First-principles data

r2SCAN on r2SCAN+rVV10 geometries predicts that a freestanding Hf₀.₅Zr₀.₅O₂ membrane with (100) faces and 6 cation layers, derived from the antipolar orthorhombic Pbca polymorph (indexed on a 10.0 × 5.2 × 5.1 Å cell, Hf and Zr in alternate planes, with 4 H2O taken up on each face per 27 Å² cell) (remark: not checked against measurements; some molecules are loosely bound and turn easily; sensitive to the arrangement of H) has an abs. face-to-face vacuum-level offset of 0.01 eV.
DFT (r2SCAN) predicts that an O atom (bonded to 1 In, 2 Ga and 1 Zn; 2.91 Å from the defect) at interstitial H (charge -1; as H on metal; nearest metals Zn at 1.8 Å, Zn at 2.0 Å, Ga at 2.0 Å, Ga at 2.8 Å and Zn at 3.1 Å) in a-InGaZnO₄ model prepared by cooling at 3 K/ps (remark: such values missed their lab check; a learned potential made the glass; usually not the lowest form at this charge) has an oxygen-17 quadrupolar coupling C_Q of 3.54 MHz and a quadrupole asymmetry parameter η of 0.52.
LAK on r2SCAN geometries gives an In atom (bonded to 6 O; 3.33 Å from the defect) at an O vacancy holding one H (charge -1; as H on metal; the missing O was bonded to 3 In; nearest metals In at 1.8 Å, In at 1.9 Å, In at 2.1 Å, Ga at 3.5 Å and In at 3.7 Å) in amorphous In-Ga-Zn oxide (In:Ga:Zn = 3:1:1) (remark: such values missed their lab check, which had only other elements; a learned potential made the glass; it may ionize in a larger cell; metals trap two of the electrons, and in HSE06 such forms are almost never as stable as charge +1) a ¹¹⁵In nuclear quadrupole coupling constant (C_Q) of -316 MHz.
RPBE on rescaled r2SCAN geometries predicts that a free-standing 0.92 nm thick (100) film of ZrN (space group Fm-3m) (4 atomic layers, 300 K, current along [011]) (remark: not checked against measurements) has a Sharvin conductance per unit width of 12.4 G₀/nm, a ballistic Landauer conductance per cross-sectional area G/A of 1.04 ×10¹⁵ S/m², a per-area ballistic conductance ratio (G/A)/(G/A)_bulk of 0.938 and a ratio of electrical conductivity to that of the bulk for a common constant relaxation time of 0.773.
r2SCAN+rVV10 predicts that CH₂ on an a-SiO₂ surface with an OH density of 4.1 nm⁻² (coverage 0.69 per nm², intact) (remark: this method missed its lab check; one small patch, and a learned potential made the glass; the surface is metastable, as it has a lower form; at best metastable, as a reacted form is lower in r2SCAN+rVV10) has an electronic adsorption energy ΔE_ads, exothermic negative of -0.16 eV.
PBEsol ΔSCF on r2SCAN+rVV10 geometries predicts that a Si atom (bonded to 3 C and N) of intact adsorbed SiMe3(NMe2) on bare, unpassivated (101̄0) AlN (coverage 1.08 per nm²) (remark: not checked against measurements; at best metastable, as a reacted form is lower) has a Si 2p3/2 BE shift relative to gas-phase TMSDMA (Si bonded to N and 3 C) of 0.22 eV.
RPBE on r2SCAN+rVV10 geometries predicts that single Ti atom on unsupported single-vacancy (SV) graphene, one C removed and the 3 vacancy-edge atoms exchanged for N (remark: not checked against measurements; leaving the opening costs more) has an Eb for penetration through the sheet, from the landing site of 2.28 eV.
ωB97M-V/C-PCM//B3LYP-D4 predicts that the aqueous oxidation of the In-As bond of In(OH)2(H2O)-AsH2 (a cluster model of InAs) by Br2 (3 further explicit waters, etchant at 1 mol/L, multistep oxidation) (remark: this method missed its lab check; no saddle was found, so a constrained structure stands in for it; in ωB97M-V/SMD it lies below a neighboring minimum, so is no barrier from that side; includes the metal's uptake of water; the metal may hold too few waters) has a Gibbs energy of the first transition state relative to the separated reactants (As-Br forms and Br-Br breaks, 25 °C) of 3.6 kJ/mol and a Gibbs energy of the second transition state relative to the separated reactants (As-Br forms and In-As breaks, 25 °C) of -170.5 kJ/mol.
scalar-relativistic r2SCAN gives an isolated pair of neutral Cu and Se atoms (lowest electronic state found) an energy of the HOMO with the atoms 1.2 Å apart of -6.03 eV, an energy of the HOMO with the atoms 1.3 Å apart of -5.79 eV, an energy of the HOMO with the atoms 1.4 Å apart of -5.62 eV, an energy of the HOMO with the atoms 1.5 Å apart of -5.50 eV, an energy of the HOMO with the atoms 1.6 Å apart of -5.42 eV and an energy of the HOMO with the atoms 1.8 Å apart of -5.30 eV.
RPBE on rescaled r2SCAN geometries gives a free-standing 0.77 nm thick (100) film of NiSi (space group Pnma) (12 atomic layers, both faces Si-terminated and cut 0.87 Å above the next Ni layer) (remark: this method missed its lab check on elements' work functions) a work function of 4.72 eV.
PBEsol + dilute-defect thermodynamics with r2SCAN vibrations predicts that a gold antisite on the aluminum site in AuAl (space group P2₁/m) (site of multiplicity 2 and symmetry m, lowest such form found, cell with β = 92°) (remark: not checked against measurements) has a log10 of the equilibrium defect concentration per lattice site at 400 °C in the stoichiometric crystal of -7.1, a log10 ceq (per lattice site) at 400 °C, Al-rich by 0.2 at.% of -11.3 and a log10 ceq (per lattice site) at 400 °C, Au-rich by 0.2 at.% of -2.9.
r2SCAN+rVV10 predicts that one Kr atom in HfSiO₄ glass (at one cell's bottleneck, in a ring of 4 Hf, 2 Si and 6 O atoms, centred 2.04 Å from the nearest atom of the undisturbed glass, closest contact Kr to O 2.67 Å) (remark: not checked against measurements; a learned potential made the glass; the top is approximate, as no saddle converged) has an ETS − E_gas for permeation (TS: highest point of the easiest path through the glass, gas: free-gas reference state) of 1.99 eV, an Ea for diffusion (highest transition state on the easiest route through the glass vs. the most stable site) of 2.41 eV and a ZPE correction to the permeation barrier of 0.02 eV.